Computed values

Ge4As2Te7 (space group R-3m, No. 166), mobile holes (h⁺) / r²SCAN+SOC (remark: The undoped crystal's own electrons and holes change the coefficient by 10 μV/K or more up to 10¹⁸ per cm³ at 300 K, up to 10¹⁹ at 600 K and up to 10²⁰ at 900 K, and the second set's often at heavier doping and lower temperature too. Those values hang on the gap, and on giving electrons and holes the same relaxation time. r2SCAN can close a real gap) / Seebeck coefficient at 600 K (doping 1e+18 per cm³): 90 μV/K / Seebeck coefficient at 600 K (doping 1e+19 per cm³): 136 μV/K / Seebeck coefficient at 600 K (doping 1e+20 per cm³): 180 μV/K